Co5AlSi2 [R-3m], (0001) surface by r²SCAN -> specific surface energy 2.3 J m-2
MgGeBi$_2$ [I$\bar{4}$2d], (001) surface plane by r2SCAN+rVV10 -> specific surface energy 0.5 J m-2
Y$_3$SiN$_4$F [P6$_3$mc], (21$\bar{3}$0) surface plane by r²SCAN -> specific surface energy 1.4 J m-2
ZnGa$_2$Sb$_2$Te [Imm2], (132) surface plane by r²SCAN -> specific surface energy 0.5 J m-2
BeH(BH$_4$) [I2$_1$2$_1$2$_1$], (010) surface plane by r²SCAN -> specific surface energy 0.2 J m-2
ZrNi$_4$Ag [F$\bar{4}$3m], (100) surface plane, NM calculation by r²SCAN -> specific surface energy 2.3 J m-2
Fe$_3$Ni$_{17}$Ge$_4$ [P$\bar{6}$2m], (11$\bar{2}$0) surface plane by r²SCAN -> specific surface energy 1.7 J m-2
Li$_2$Se$_2$O$_7$ [P$\bar{1}$], (011) surface plane by r²SCAN -> specific surface energy 0.2 J m-2
Ti$_3$Mn$_3$Sn$_2$ [Pn$\bar{3}$m], (100) surface plane by r²SCAN -> specific surface energy 1.4 J m-2
MnFe [Pmmn], (111) surface by r²SCAN -> specific surface energy 2.2 J m-2
Mn$_3$PdF$_8$ [P2], (021) surface plane by r2SCAN+U -> specific surface energy 0.7 J m-2
MgAlBO$_4$ [Pnma], (112) surface plane by r2SCAN+rVV10 -> specific surface energy 1.9 J m-2
Fe$_7$Ge [C2/m], (11$\bar{2}$) surface plane by r2SCAN+rVV10 -> specific surface energy 2.7 J m-2
AgFe$_2$SnC$_2$O$_4$F$_{12}$ [C2/m], (001) surface plane by r2SCAN+rVV10 -> specific surface energy 0.4 J m-2
Pr$_3$Lu$_3$CrSbTe [P$\bar{6}$], (11$\bar{2}$0) surface plane by r²SCAN -> specific surface energy 0.9 J m-2
TiW$_7$ [P4/mmm], (201) surface plane by r²SCAN -> specific surface energy 3.7 J m-2
TlAgHg2Si2O2F12 [P1], (211) surface by r²SCAN (remark: may be polar) -> specific surface energy 0.4 J m-2
TiCo$_2$As [Fm$\bar{3}$m], (331) surface plane by r²SCAN -> specific surface energy 1.3 J m-2
CsMoO3F [P-421m], (110) surface by r2SCAN+rVV10 -> specific surface energy 0.5 J m-2
Co3Zn3C [Fd-3m], (211) surface, no spin by PBEsol -> specific surface energy 1.4 J m-2
LiNbRu$_2$ [Fm$\bar{3}$m], (311) surface plane by r²SCAN -> specific surface energy 2.2 J m-2
Nb$_2$V$_4$InSn [Amm2], (001) surface plane by r²SCAN -> specific surface energy 1.6 J m-2
MgNi2Pd5 [P4/mmm], (100) surface by r²SCAN -> specific surface energy 1.7 J m-2
NaBaTaReO6 [F-43m], (211) surface by r²SCAN -> specific surface energy 1.4 J m-2
wurtzite silver bromide [P6$_3$mc], (10$\bar{1}$0) surface plane by r²SCAN -> specific surface energy 0.1 J m-2
TiNiGe [Pnma], (013) surface plane, NM calculation by r²SCAN -> specific surface energy 2.1 J m-2
NdNiSb [F$\bar{4}$3m], (210) surface plane, NM calculation by r²SCAN -> specific surface energy 1.2 J m-2
LiGaS$_2$ (lithium thiogallate) [Pca2$_1$], (320) surface plane by r²SCAN -> specific surface energy 0.6 J m-2
Zr$_4$TaWTc$_4$C$_5$ [Pmmn], (100) surface plane by r²SCAN -> specific surface energy 2.0 J m-2
LiSi2N3 [P61], (10-10) surface by r²SCAN -> specific surface energy 2.3 J m-2
Co$_{15}$Ni$_2$Pd [P$\bar{6}$2m], (11$\bar{2}$0) surface plane by r²SCAN -> specific surface energy 2.3 J m-2
SrI$_2$ (strontium iodide) [Pbca], (210) surface plane by r2SCAN+rVV10 -> specific surface energy 0.3 J m-2